With r2SCAN with spin–orbit coupling, we obtain for PbCsAs in R3m a valence spin splitting of 140 meV, a conduction spin splitting of 340 meV and a conduction spin splitting coefficient α of 2.2 eV Å.